DFT results

HSE06 predicts that orthorhombic HgZn2Co3Zr3 [#40] (Pm atomic arrangement with 67% mixed pairs) (remark: doubtful: it includes the strain energy of another functional's geometry) has a formation energy of -0.3 eV atom⁻¹.

HSE06 gives tetragonal Rb2SI4 [#139] a cell volume per atom of 48 A^3/atom.

HSE06 predicts that Cd4SeSTe2 [Aem2] has a formation energy of -0.7 eV atom⁻¹.

r²SCAN gives orthorhombic ZnBa2AsSb [#36] a theoretical smallest direct gap of 0.854 eV.

PBEsol gives TiTaO4 [P21/c] a magnetic moment of 0.2 μB per atom.

B3PW91 gives hexagonal CoCuS2 [#194] a theoretical energy gap of 1.6 eV.

SevenNet-l3i5 (machine-learned potential) gives hexagonal RuMnP [#189] (remark: not the ground state) a G_VRH of 70.43 GPa, an isotropic Young's modulus in the Voigt–Reuss–Hill (VRH) scheme of 186.1 GPa, an elastic stiffness coefficient c11 of 280.1 GPa, an elastic stiffness coefficient c12 of 140.2 GPa, an elastic stiffness coefficient c13 of 126.1 GPa and an elastic stiffness coefficient c33 of 226.6 GPa.

PBEsol predicts that MoInO4 [P-3m1] has a formation energy of -1.8 eV atom⁻¹.

r2SCAN+D3(BJ) gives C6H4Br2O2Se [Pc] (at 0.5 GPa) a lowest zone-centre optic mode frequency (negative when imaginary) of 24.48 cm-1.

OFR2 gives monoclinic Sn8PtPd5 [#10] (shear strain of +3.6% between the [001] and [010] directions) a density of states within about 0.4 eV of the Fermi energy of 0.362 states/eV per atom.

PBEsol gives tetragonal ScCuMg2Se4 [#82] (at a pressure of 6 GPa) (remark: doubtful) a CBM effective mass of 0.82 m_e.

N12 predicts that hexagonal BaKAs [#189] has a lowest zone-centre optic mode frequency (negative when imaginary) of 33.22 cm-1.